DFT results

According to r²SCAN, Ru at the fcc Cu Σ5 (310)[001] symmetric tilt GB (substituting for Cu 1.6 Å from the boundary plane, one solute atom per 0.81 nm²) (remark: this method missed its lab check) has an impurity segregation energy with respect to the substitutional position in bulk Cu (negative = attractive) of 0.02 eV.